SrLaAlO$_4$ [No. 107] by DFT-r2SCAN (remark: signs depend on the cell's orientation) -> linear electro-optic coefficient r$_{33}$ -4.26 pm/V, linear electro-optic coefficient r$_{13}$ 1.27 pm/V, linear electro-optic coefficient r$_{51}$ 1.11 pm/V
Mg$_2$MoO$_4$(SeO$_3$) [No. 4] by DFT-r2SCAN (remark: signs depend on the cell's orientation) -> linear electro-optic coefficient r$_{52}$ -0.94 pm/V, linear electro-optic coefficient r$_{12}$ -0.94 pm/V, linear electro-optic coefficient r$_{32}$ -0.90 pm/V, linear electro-optic coefficient r$_{61}$ -0.85 pm/V, linear electro-optic coefficient r$_{41}$ -0.58 pm/V, linear electro-optic coefficient r$_{63}$ -0.44 pm/V
CaCu$_2$SnS$_4$ [No. 121] by DFT-r2SCAN (remark: signs depend on the cell's orientation) -> linear electro-optic coefficient r$_{41}$ 4.89 pm/V, linear electro-optic coefficient r$_{63}$ 1.88 pm/V
GeNb2O6 [Cc] by DFT-r2SCAN (remark: signs depend on the cell's orientation) -> linear electro-optic coefficient r$_{31}$ 1.48 pm/V, linear electro-optic coefficient r$_{21}$ 1.19 pm/V, linear electro-optic coefficient r$_{23}$ 1.05 pm/V, linear electro-optic coefficient r$_{33}$ -0.74 pm/V
Sr$_3$P$_4$ [No. 43] by r²SCAN and r²SCAN+rVV10 (remark: signs depend on the cell's orientation) -> linear electro-optic coefficient r$_{23}$ -1.14 pm/V, linear electro-optic coefficient r$_{51}$ 1.07 pm/V, linear electro-optic coefficient r$_{13}$ 0.65 pm/V, linear electro-optic coefficient r$_{33}$ 0.37 pm/V, linear electro-optic coefficient r$_{42}$ 0.07 pm/V
Zn$_2$NF [No. 33] by DFT-r2SCAN (remark: signs depend on the cell's orientation) -> linear electro-optic coefficient r$_{51}$ -1.44 pm/V, linear electro-optic coefficient r$_{13}$ 1.07 pm/V, linear electro-optic coefficient r$_{23}$ 0.75 pm/V, linear electro-optic coefficient r$_{42}$ -0.65 pm/V, linear electro-optic coefficient r$_{33}$ 0.07 pm/V
Al$_{11}$O$_{15}$N [No. 1] by DFT-r2SCAN (remark: signs depend on the cell's orientation) -> linear electro-optic coefficient r$_{12}$ 0.17 pm/V, linear electro-optic coefficient r$_{33}$ 0.12 pm/V, linear electro-optic coefficient r$_{61}$ 0.09 pm/V, linear electro-optic coefficient r$_{43}$ -0.07 pm/V, linear electro-optic coefficient r$_{22}$ 0.05 pm/V, linear electro-optic coefficient r$_{51}$ -0.05 pm/V
CdP$_2$ [No. 98] by DFT-r2SCAN (remark: signs depend on the cell's orientation) -> linear electro-optic coefficient r$_{41}$ 0.00 pm/V